Within ωB97X-D3(BJ), gaseous CuF(vtms) (name: fluoro(vinyltrimethylsilane)copper) is found to have a Cu–F interatomic distance of 1.777 Å, a minimum Cu–C distance between central atom and ligand of 2.021 Å, a maximum Cu–C distance (central atom to ligand) of 2.044 Å and a F-Cu-vtms angle of 176 degrees.
the gas-phase reaction Al(CH3CH(CH2)CH3)2(hfac) → Al(CH3CH(CH2)CH3)(hfac) + CH3CH(CH2)CH3 (hfac: hexafluoroacetylacetonate) was studied in PBE0-D3(BJ) (remark: not checked against measurements), where its ΔrH(298 K) equals 222.2 kJ mol⁻¹ and its ΔS at 298 K and 1 bar equals 209 J/(mol K).
Within r²SCAN + T-matrix and Boltzmann transport, Zr_C in beta-silicon carbide (defect charge +2, off-center Zr resembling an interstitial next to a vacancy, scattering by free carriers excluded, 1e20 defects per cm³) (remark: this method missed its lab check on dopants that give free carriers; the defect's scattering is probably a little low; may not be converged in the phonon mesh) is found to have a lattice contribution to the thermal conductivity at 200 K of 214 W/m·K, a lattice contribution to the thermal conductivity at 400 K of 129 W/m·K and a lattice contribution to the thermal conductivity at 600 K of 96.1 W/m·K.
beta1-NiZn (P4/mmm, #123) was studied in TASK (remark: not checked against measurements), where its AFS (sum of spin-up and spin-down) equals 31.3 Å⁻², its ⟨vF⟩ equals 8.82 ×10⁵ m/s and its Fermi-level DOS per atom equals 0.260 states/(eV atom).
the hydroxylated (-111) surface of monoclinic HfO2 (2.3 μ1-OH and 2.3 bridging OH per nm²) with 4.6 HCl per nm² adsorbed (A = 1.31 nm² per surface cell) was studied in RPBE//r²SCAN+rVV10, where its surface-modification-induced change in vacuum level relative to the electrostatic potential at the slab center equals 1.18 eV.
Within ωB97M-V//ωB97X-D3(BJ), the product complex of the gas-phase ligand exchange Ru(C2H5)Cp(CO)2 + AlI3 → RuCpI(CO)2 + Al(C2H5)I2 (singlet) (remark: not checked against measurements) is found to have an enthalpy at 298 K with respect to the infinitely separated reactants of -111.6 kJ mol⁻¹.
Within harmonic transition-state theory on rev-vdW-DF2, the reaction CCCHCHCHCC* → CCCHCCHCC* + H* on Ru(10-15) (remark: this method missed its lab check on barriers) is found to have a log10(kf/s⁻¹) at 200 °C of 2.3, a log10(kf/s⁻¹) at 300 °C of 4.2, a log10(kf/s⁻¹) at 400 °C of 5.5 and a lg(k_rev/s⁻¹) at 300 °C, site-normalised, unit coverages of 1.5.
Within DFT (r2SCAN), a Zn atom (bonded to 4 O; 2.43 Å from the defect) at interstitial H (charge -1; as H on metal; nearest metals Ga at 1.6 Å, Zn at 2.0 Å, Zn at 2.4 Å, Ga at 3.1 Å and Zn at 3.1 Å) in a-InGaZnO4 (cooling rate 3 K/ps) (remark: not checked against measurements; a learned potential made the glass; usually not the lowest form at this charge; without the cell's charged background, about 0.2 eV higher per unit of positive charge; with the core hole its sign may differ) is found to have a Zn 1s binding energy shift in the initial-state approximation, relative to the Zn mean in the pristine film of -0.35 eV and an initial-state chemical shift of the Zn 1s XPS binding energy from the same atom's defect-free value of 0.24 eV.
Within r²SCAN+rVV10, polar orthorhombic (Pca21) Hf0.5Zr0.5O2 with Ti on 6.25% of the cation sites ((111) film at +1% biaxial strain, one quasi-random Hf15Zr15Ti2O64 cell) (remark: not checked against measurements) is found to have a mean strain-clamped static permittivity, electronic plus ionic of 26.5, an εzz^S (static, z along the film normal) of 25.3, an average ion-clamped dielectric constant ε∞ of 5.00, an εa at fixed strain (static, long axis) of 22.2, an ε22^S (static) of 28.7 and a κ along the polar axis c (static, fixed strain) of 28.6.
An O atom (bonded to 4 In; 3.16 Å from the defect) at an O vacancy (charge +2; the missing O was bonded to 4 In; nearest metals In at 2.0 Å, In at 2.1 Å, In at 2.3 Å, In at 2.6 Å and In at 3.4 Å) in amorphous In-Zn oxide (In:Zn = 2:1) was studied in DFT (r2SCAN) (remark: not checked against measurements; a learned potential made the glass; without the cell's charged background, about 0.2 eV higher per unit of positive charge; with the core hole its sign may differ), where its O 1s binding energy shift in the initial-state approximation, relative to the O mean in the pristine film equals -0.03 eV and its initial-state chemical shift of the O 1s XPS binding energy from the same atom's defect-free value equals -0.03 eV.
C_O in quartz (silica) (P3_221, #154) (spin magnetic moments of 1 and 0 μB in charge states -1 and -2, respectively) was studied in DD-r²SCAN, where its (−/2−) charge transition level above the VBM equals 7.74 eV and its (−/2−) charge transition level below the CBM equals 2.84 eV.
Within PBEsol on HSE06 geometries, Fe_Hf in ordered Hf0.5Zr0.5O2 (Pc, #7) (polar orthorhombic phase, Hf and Zr in alternate (001) planes, charge 0, spin 3, about C1 symmetry, nucleus: O with 1 Fe at 2.07 Å, 1 Hf at 2.11 Å and 2 Zr at 2.13 to 2.25 Å, 2.07 Å from the atom with the most spin) (remark: a lower, rearranged state exists; not a gapped ground state in this method) is found to have a Fermi contact hyperfine coupling a_iso of ¹⁷O of -8.50 MHz, an electron–nuclear dipolar coupling constant T for ¹⁷O (A∥ = A_iso + 2T) of -2.68 MHz, an e²qQ/h for ¹⁷O of -0.91 MHz and a Voronoi spin population of the atom of 0.116 electrons.
the gas-phase protolysis Si(CH3)3(N(CH3)2) + N2H4 → Si(CH3)3(NHNH2) + HN(CH3)2 was studied in ωB97M-V//ωB97X-D3(BJ) (remark: this method missed its lab check on activation energies), where its singlet TS enthalpy relative to isolated reactants (T = 298 K) equals 122.8 kJ mol⁻¹.
Within transition-state theory on rev-vdW-DF2//r²SCAN+rVV10, the etch step (*N)2GeF2 + HF(g) + H2O(g) → (*N)GeF3···*NH + H2O(g) (HF adding across the Ge-N back bond, with H2O as the proton's relay; once the site has reacted with 1 HF; Ge in place of the reacting Si atom; the site also has a dative bond to *NH2) on β-Si3N4(0001) surface with 6.0 NH2 groups and 6.0 NH groups per nm² (1.50 nm² slab model) (remark: r2SCAN+rVV10 missed its lab check on barriers; a lower adsorbed state, with the proton already passed, may exist) is found to have a log10 of the rate constant in s⁻¹ for reaction from the adsorbed state at 25 °C of 1.5, a log10 of the rate constant in s⁻¹ for reaction from the adsorbed state at 250 °C of 5.6 and a log10 of the rate constant in s⁻¹ for reaction from the adsorbed state at 600 °C of 7.7.
Within DFT (r2SCAN), H_i in a-In-Zn-O (In:Zn = 1:3) (in charge state +1, bonded as H–O(Zn)2(In) with O–Zn 2.04, 2.05 Å and O–In 2.21 Å, next O 1.66 Å from H) (remark: a learned potential made the glass; this method's wavenumbers just missed their lab check) is found to have an O-H stretching mode frequency (harmonic) of 2962 cm⁻¹, an oxygen–hydrogen bond length of 1.005 Å and a Bader charge of H of 0.63 e.
the hydrolysis of the Si–N linkage of the Si(NH2)2-NH moiety in a ring-shaped silicon nitride model cluster, Si(NH2)2NH(SiH2NH), in water with H3O⁺ acting as the acid (associative alternative to the lowest reaction path identified, at 1 M etchant with 3 more explicit waters) was studied in DLPNO-CCSD(T)/CBS//B3LYP-D4 plus ωB97M-V/SMD solvation (remark: this method missed its lab check; ωB97M-V's Si-N barriers are far below those from measured etch rates), where its effective activation Gibbs energy at 25 °C (maximum rise above the lowest preceding minimum, reactants included) equals 27.9 kJ mol⁻¹.
the dissociation of SiF4* into SiF3* and F* on Si-terminated hexagonal MoSi2(10-11) was studied in rev-vdW-DF2 (remark: not checked against measurements), where its ΔE_rxn (species adsorbed separately) equals -0.29 eV.
thermal atomic layer deposition of Mo on Mo(110) from MoO2F2 and CO, with MoO2F2 dosed first (doses: 10 Pa for 2 s then 100 Pa for 10 s, with 5 s purges) was studied in a mean-field microkinetic model on rev-vdW-DF2 (worse than guessing on published processes) (remark: this model missed its lab check; saturation is unsure, as dense layers rebuild the surface; no growth of Mo; that may be false, as this functional puts deposition too far uphill), where its net growth per cycle (GPC) of Mo at 200 °C equals 0.00 atoms/nm².
Within hybrid DFT (HSE06), Cu_Si in diamond cubic silicon (Fd-3m, #227) (charge +1, spin 1, about C3v symmetry, nucleus: Si with 4 Si at 2.36 Å, 7.7 Å from the atom with the most spin, mean of 6 alike) (remark: the ground state is unsure; the isotropic part lacks core polarization) is found to have an isotropic hyperfine interaction with the ²⁹Si nucleus of -2.02 MHz and an anisotropic HF interaction constant b for ²⁹Si (defined by A∥ = a + 2b) of -0.98 MHz.
a neutral Ni atom interacting with a neutral Ta atom in vacuum (lowest-energy electronic solution found) was studied in scalar-relativistic r²SCAN, where its E(HOMO) at a distance of 1.4 Å equals -3.89 eV, its E(HOMO) at a distance of 1.5 Å equals -3.80 eV, its E(HOMO) at a distance of 1.6 Å equals -3.71 eV, its E(HOMO) at a distance of 1.8 Å equals -3.56 eV and its E(HOMO) at a distance of 2 Å equals -3.51 eV.
Within transition-state theory on r²SCAN+rVV10, (cyclopentadienyl)tris(dimethylamido)hafnium adsorbed on a full inhibitor layer of acetic acid (bound by AcOH → C2H3O2* + ½ H2; 6.7 per nm²), less one molecule per cell, on bare Cu(111) (1.48 nm² cell, gas at 10 Pa) (remark: not checked against measurements; with estimated vibrations) is found to have a log10 of the equilibrium site occupancy (fraction of sites) by the intact molecule at 250 °C, neglecting reactions of -8.9.
The reaction SiH2Cl2(g) → SiHCl2* + H* (dissociative adsorption; SiHCl2 goes to the Ge rest atom and H to the Ge adatom) at an adatom and the nearest rest atom (bare Ge and bare Ge) on clean Ge(111)-(2×2) with adatoms (lateral cell area of 1.66 nm²) was studied in rev-vdW-DF2//r²SCAN+rVV10 (remark: r2SCAN+rVV10 missed its lab check on barriers), where its surface reaction barrier from the adsorbed reactant, E_act equals 0.67 eV, its ETS relative to separated reactants equals 0.30 eV, its reverse barrier equals 0.42 eV and its maximum uphill energy along the reaction pathway, from any state to any later one equals 0.67 eV.
Within ωB97M-V//ωB97X-D3(BJ), RhOI⁻ formation by electron attachment to gas-phase RhOI2 with loss of a neutral iodine atom (remark: not checked against measurements; unsure, as CCSD(T) disagrees) is found to have a reaction threshold energy from thermochemistry at 0 K of -1.45 eV.
gaseous In(SH) (name: (sulfanyl)indium) was studied in PBE0-D3(BJ)//ωB97X-D3(BJ) (remark: not checked against measurements), where its vertical ionization potential equals 8.45 eV, its IP_ad equals 8.45 eV, its vertical electron affinity equals 0.44 eV, its electron affinity E(optimized neutral) − E(optimized anion) equals 0.52 eV and its vertical electron detachment energy of the anion equals 0.53 eV.
the neutral Cl loss channel in DEA to gaseous InCl2(NH3) leaving InCl(NH3)⁻ as a loosely bound complex was studied in B2GP-PLYP-D3(BJ)//ωB97X-D3(BJ) (remark: not checked against measurements), where its reaction threshold energy from thermochemistry at 0 K equals 2.03 eV.
Within DFT (r2SCAN), an O atom (bonded to 2 In and 1 Ga; 3.95 Å from the defect) at interstitial H (charge -1; as a hydroxyl; nearest metals Zn at 2.3 Å, In at 2.6 Å, Ga at 2.7 Å, In at 2.8 Å and Ga at 2.8 Å) in amorphous In-Ga-Zn oxide (In:Ga:Zn = 1:1:4) (remark: not checked against measurements; a learned potential made the glass; it may ionize in a larger cell; metals trap two of the electrons, and in HSE06 such forms are almost never as stable as charge +1; without the cell's charged background, about 0.2 eV higher per unit of positive charge; with the core hole its sign may differ) is found to have an O 1s binding energy shift in the initial-state approximation, relative to the O mean in the pristine film of -0.34 eV and an initial-state chemical shift of the O 1s XPS binding energy from the same atom's defect-free value of -0.01 eV.
Within PBE0-D3(BJ)//ωB97X-D3(BJ), the gas-phase ion-pair dissociation e⁻ + C3F6 → CF3CFCF⁺ (rearranged) + F⁻ + e⁻ (parent molecule: hexafluoropropene) (remark: not checked against measurements) is found to have a reaction threshold energy from thermochemistry at 0 K of 9.41 eV.
Within DFT (r2SCAN), an In atom (bonded to 7 O at 2.17 to 2.45 Å) in amorphous oxide with a metal composition of In:Ga:Zn = 10:1:1 (undefected host, quenched structure no. 2) (remark: such values missed their lab check, which had only other elements; a learned potential made the glass) is found to have a ¹¹⁵In C_Q of 203 MHz and an electric field gradient asymmetry parameter of 0.69.
Within transition-state theory on RPBE//r²SCAN+rVV10, the etch step *Rh + *Cl → RhCl(g) (the Rh is an adatom, and takes Cl from the terrace) on Rh(111) with 1.0 Cl per nm² on its terrace (0.99 nm² cell) (remark: not checked against measurements; its electronic state is in doubt; r2SCAN+rVV10's magnetism here may be an artefact; the products lie above the transition state) is found to have a log10(k/s⁻¹) for barrier crossing at 25 °C of 9.8, a log10(k/s⁻¹) for barrier crossing at 250 °C of 11.2 and a log10(k/s⁻¹) for barrier crossing at 600 °C of 11.9.
Within r²SCAN + T-matrix and Boltzmann transport, Li_i in bixbyite indium oxide (N_defect = 1e20 cm^-3, charge state +1, free-carrier scattering omitted) (remark: this method missed its lab check on dopants that give free carriers; the defect's scattering is probably a little low) is found to have an avg. phonon-defect relaxation rate 1/τ_def (f = 0.5 THz) of 0.0095 ns⁻¹, an avg. phonon-defect relaxation rate 1/τ_def (f = 1 THz) of 0.16 ns⁻¹, an avg. phonon-defect relaxation rate 1/τ_def (f = 1.5 THz) of 0.94 ns⁻¹, an avg. phonon-defect relaxation rate 1/τ_def (f = 2 THz) of 3.6 ns⁻¹, an avg. phonon-defect relaxation rate 1/τ_def (f = 3 THz) of 45 ns⁻¹ and an avg. phonon-defect relaxation rate 1/τ_def (f = 4 THz) of 54 ns⁻¹.
Within r²SCAN ΔSCF on r²SCAN+rVV10 geometries, a Si atom (in SiH; bonded to H, and to 3 O of the surface) of reacted SiH2I2 (split into SiH (on O), H (on Al) and 2 × I (on Al)) on bare α-Al2O3 (0001) substrate (at a coverage of 0.73/nm²) (remark: not checked against measurements; other products may be lower) is found to have a Si 2p3/2 binding energy minus that of Si coordinated by 2 H and 2 I in gas-phase SiH2I2 of -1.37 eV, a ΔE_initial(Si 2p3/2) relative to Si bonded to 2 H and 2 I in SiH2I2(g) of -1.19 eV and a screening part of the silicon 2p3/2 core-level shift measured from Si with 2 H and 2 I bonded neighbours in SiH2I2 vapour of -0.18 eV.
Within RPBE on rescaled r²SCAN geometries, interstitial F in CuAl2 (I4/mcm) (most stable site, F next to 2 Al, F taken from F2 gas) (remark: not checked against measurements) is found to have a heat of solution without zero-point correction of -2.66 eV and a solution energy including r2SCAN zero-point energy of -2.63 eV.